| Formula | Space group | Case | Method | Remark | Result | experiment |
|---|---|---|---|---|---|---|
| arsenopyrite-type IrN2 | - | - | TASK | - | calculated width of the largest electronic gap close to EF 0.449 eV; calculated HOMO-LUMO gap 0.449 eV | - |
| aluminum selenide Al2Se3 | I41md, tetragonal | - | r²SCAN | - | calculated width of the largest electronic gap close to EF 3.109 eV; calculated HOMO-LUMO gap 3.109 eV | Al2Se3 (defect wurtzite, P63mc): band gap = 3.1 eV (300 K) |
| titanium nitride Ti3N | R-3c, rhombohedral | - | r²SCAN | - | atomic volume 13.8 Å^3/atom | - |
| Cs2ZrBr5I | I4mm, tetragonal | neutral Li interstitial, 36-atom simulation cell | r2SCAN+rVV10 | doubtful | total spin magnetic moment of the cell 1 Bohr magnetons; maximum atom-resolved spin moment 0.257 Bohr magnetons | - |
| TiZr2TaSe8 | C2/m | neutral Se vacancy (site 4 of 4), 24-atom cell | optB88-vdW | - | density of states within about 0.4 eV of the Fermi energy 0.565 states/eV per atom | - |
| intermetallic SrAg3Ga2 | C2/m, monoclinic | (110) facet, film 12.4 angstroms in thickness | r2SCAN+D4 | - | work function Φ 3.26 eV | - |
| La2Ir | P-3m1 | (10-10) surface, 3.6 Å film | r²SCAN | - | average distance from each atom to its closest neighbor 2.710 angstrom; extent of the slab's atomic coordinates along the surface normal 1.070 angstrom; minimum interatomic distance 2.710 angstrom | - |
| ordered Cd0.5Zn0.5I2 | P-4m2, tetragonal | I-site Te (next to 2 Cd), 1 in every 16 substituted | HSE06+D3(BJ) | doubtful: it includes the strain energy of another functional's geometry | substitutional energy 2.02 eV | - |
| strontium calcium lead selenide Sr2CaPbSe4 | P2/m, monoclinic | - | PBEsol+D3(BJ) | doubtful: it includes the strain energy of another functional's geometry | E_form -1.67 eV per atom | - |
| barium uranium copper oxide Ba2UCuO6 | I4/m, tetragonal | (100) facet, film 5.7 angstroms in thickness | GGA-PBEsol | - | conduction band minimum below the vacuum level 3.88 eV | - |
| VPtS4 | C2/m | neutral S vacancy (next to 2 Pt and 1 V), 36-atom cell, from the pure elements | r²SCAN | doubtful: it includes the strain energy of another functional's geometry | formation energy E_f 1.29 eV | - |
| intermetallic Sc2ZrPd3 | P4/mmm, tetragonal | neutral vacancy on the Pd sublattice (8-fold site), 24-atom simulation cell | HISS | - | density of states within about 0.4 eV of the Fermi energy 0.700 states/eV per atom | - |
| Ta2Ni9Al | P4/mmm | Mn substituting for Ta, 1 in 8 | PET-OMat-S (machine-learned potential) | - | substitutional energy 0.12 eV | - |
| ordered Mg0.5Hg0.5S | Pmc21, orthorhombic | - | vdW-DF | - | calculated smallest direct gap 1.539 eV | - |
| Ga3Al4As7 | Imm2 | Se substituting for As (site 2 of 4), 1 in 14 | r2SCAN+D3(BJ)-ATM | - | calculated width of the largest electronic gap close to EF 1.540 eV; calculated HOMO-LUMO gap 0.000 eV | - |
| niobium palladium platinum germanide Nb4PdPt3Ge4 | Pm, monoclinic | - | HSEsol | - | density of states within about 0.4 eV of the Fermi energy 0.410 states/eV per atom; enthalpy of mixing ΔH_mix from the Pnma end members NbPtGe and NbPdGe -3.819 meV per atom | - |
| Ga6PAs5 | Cm, monoclinic | - | PET-OMat-S+D3(BJ) (machine-learned potential) | - | atomic volume 22.5 Å^3/atom | - |
| intermetallic Fe8Zn | I4/mmm, tetragonal | - | HISS | - | magnetization M 2.55 μ_B/atom | - |
| CaZnPH | P63mc | - | r2SCAN+rVV10 | - | orientationally averaged effective hole mass (harmonic average) 0.413 mₑ | - |
| VGaO3 | Cmcm | - | optB88-vdW | not the ground state; doubtful: the gap is so narrow that the bands may be crossed or inverted | calculated band gap Eg 0.10 eV | - |
| intermetallic MgWRh6 | P4/mmm, tetragonal | neutral W antisite on the Rh site (site 1 of 2), 32-atom supercell, elemental reference states | r2SCAN+SOC | doubtful: it includes the strain energy of another functional's geometry | formation energy E_f 0.73 eV | - |
| intermetallic Ir4Al2InSn3 | Pm, monoclinic | - | HSE | - | E_form -0.50 eV per atom | - |
| Cd6S2Se3Te | P31m, trigonal | neutral S antisite on the Se site, 36-atom simulation cell | r²SCAN | - | mean radial displacement of the defect's first coordination shell (positive outward) -0.085 angstrom; maximum host-atom displacement 0.098 angstrom | - |
| intermetallic HfNb11 | Cmmm, orthorhombic | - | r²SCAN | - | atomic volume 18.4 Å^3/atom | - |
| magnesium scandium chromium sulfide MgScCrS4 | Imma, orthorhombic | Sc-site Zr, 1 in every 4 substituted | HSE | doubtful: the moment doesn't fit the electron count, so bands are partly filled on this k-mesh | calculated width of the largest electronic gap close to EF 2.068 eV; calculated HOMO-LUMO gap 0.000 eV; total spin magnetic moment of the cell 12.5 Bohr magnetons; maximum atom-resolved spin moment 3.131 Bohr magnetons | - |
| La6AlSb2 | - | (10-10) film, about 7 Å thick (on the ordered crystal's own axes), with Y for the outermost La | HSE | - | calculated band gap Eg 0.00 eV | - |
| barium magnesium sulfide BaMgS2 | Pnma, orthorhombic | (100) facet, film 7.1 angstroms in thickness | r2SCAN+SOC | doubtful: it includes the strain energy of another functional's geometry | surface formation energy 0.62 J/m² | - |
| In4Ga3P2As5 | R3m, rhombohedral | neutral As antisite on the P site (site 1 of 2), 42-atom simulation cell | HSE | - | calculated width of the largest electronic gap close to EF 0.504 eV; calculated HOMO-LUMO gap 0.504 eV | - |
| intermetallic Ta4Mo3 | C2/m, monoclinic | (001) facet, film 14.1 angstroms in thickness | EAM (force field) | - | surface formation energy 2.40 J/m² | - |
| niobium vanadium oxide Nb3VO8 | C2/m, monoclinic | - | GGA-PBEsol | - | density of states within about 0.4 eV of the Fermi energy 0.395 states/eV per atom; spin polarisation of the electronic states near the Fermi level 9.53 %; maximum atom-resolved spin moment 1.749 Bohr magnetons | - |
| Bi3Sb3Se2Te7 | P3m1, trigonal | Te-site P (site 3 of 7), 1 in every 21 substituted | HSE06+D3(BJ) | doubtful: the k-mesh, or the interpolation on it, may be too coarse | calculated width of the largest electronic gap close to EF 0.315 eV | - |
| SnSeCNF | Pnma, orthorhombic | - | B3LYP | - | calculated band gap Eg 3.74 eV | - |